{"compound": "AgMgF5 (011) surface", "space_group": "Imma", "method": "DFT (r2SCAN)", "VBM depth below vacuum [eV]": 8.79}
{"compound": "K2Hf3O6(O2)", "space_group": "Pmmn", "system": "(001)-oriented surface", "method": "DFT (r2SCAN)", "VBM depth below vacuum [eV]": 3.73}
{"compound": "TlGeTe2 (011) surface", "space_group": "P21/c", "method": "r2SCAN+rVV10", "VBM depth below vacuum [eV]": 4.69}
{"compound": "GaAsO4 (100) surface", "space_group": "I41md", "method": "DFT (r2SCAN)", "VBM depth below vacuum [eV]": 8.14}
{"compound": "Cu3WSbTe3", "space_group": "R3m", "system": "(11-20) surface", "method": "DFT (r2SCAN)", "VBM depth below vacuum [eV]": 4.20}
{"compound": "ordered SnTe0.2S0.8 (010) surface", "space_group": "Cc", "method": "DFT (r2SCAN)", "VBM depth below vacuum [eV]": 4.90}
{"compound": "BaPbF6", "space_group": "R-3", "system": "(11-20) surface", "method": "DFT (r2SCAN)", "VBM depth below vacuum [eV]": 9.66}
{"compound": "Bi2OF4 (0001) surface", "space_group": "R-3m", "method": "r2SCAN+rVV10", "VBM depth below vacuum [eV]": 6.58}
{"compound": "chalcopyrite BeSnAs2 (110) surface", "space_group": "I-42d", "method": "DFT (r2SCAN)", "VBM depth below vacuum [eV]": 5.15}
{"compound": "AgPb2IO6 (110) surface", "space_group": "Pa-3", "method": "r2SCAN+U", "VBM depth below vacuum [eV]": 6.02}
{"compound": "NaDyS2", "space_group": "R-3m", "system": "(10-14) surface", "method": "r2SCAN+rVV10", "remark": "4f levels left out", "VBM depth below vacuum [eV]": 5.42}
{"compound": "PbPt2GaAl3O11 (10-10) surface", "space_group": "P63mc", "method": "DFT (r2SCAN)", "VBM depth below vacuum [eV]": 6.74}
{"compound": "GeAs2Te4 (0001) surface", "space_group": "R-3m", "method": "r2SCAN+rVV10", "VBM depth below vacuum [eV]": 4.89}
{"compound": "Ca11Fe2N10 (010) surface", "space_group": "Cm", "method": "DFT (r2SCAN)", "VBM depth below vacuum [eV]": 1.96}
{"compound": "ZnGaGeN3 (101) surface", "space_group": "C2221", "method": "DFT (r2SCAN)", "VBM depth below vacuum [eV]": 5.92}
{"compound": "Mg2CdAs2 (112) surface", "space_group": "I41/acd", "method": "DFT (r2SCAN)", "VBM depth below vacuum [eV]": 4.54}
{"compound": "InAlO3 (100) surface", "space_group": "C2/m", "method": "DFT (r2SCAN)", "VBM depth below vacuum [eV]": 6.90}
{"compound": "CaTiSiF2 (11-20) surface", "space_group": "P3m1", "method": "DFT (r2SCAN)", "VBM depth below vacuum [eV]": 4.36}
{"compound": "Mg6Cd2SeS7 (11-20) surface", "space_group": "P3m1", "method": "DFT (r2SCAN)", "VBM depth below vacuum [eV]": 6.01}
{"compound": "BeMoN2 (10-10) surface", "space_group": "P63mc", "method": "r2SCAN+rVV10", "VBM depth below vacuum [eV]": 3.96}
{"compound": "BeGeP2 (120) surface", "space_group": "Pna21", "method": "DFT (r2SCAN)", "VBM depth below vacuum [eV]": 5.33}
{"compound": "InGa3As4", "space_group": "I-42m", "system": "(102) surface", "method": "DFT (r2SCAN)", "VBM depth below vacuum [eV]": 5.15}
{"compound": "In3O4 (111) surface", "space_group": "Fd-3m", "method": "r2SCAN+rVV10", "VBM depth below vacuum [eV]": 4.87}
{"compound": "BaPdF6 (11-20) surface", "space_group": "R-3m", "method": "DFT (r2SCAN)", "VBM depth below vacuum [eV]": 8.53}